Simulation summary

| Formula | System | Method | d<sub>NN</sub>(Se–In) at q = 0 [Å] | Distance of the Se atom from the lattice site, charge 0 [Å] |
|---|---|---|---|---|
| bixbyite indium(III) oxide | Se-for-O substitution (SeO) | DFT-r2SCAN | 2.41 | 0.31 |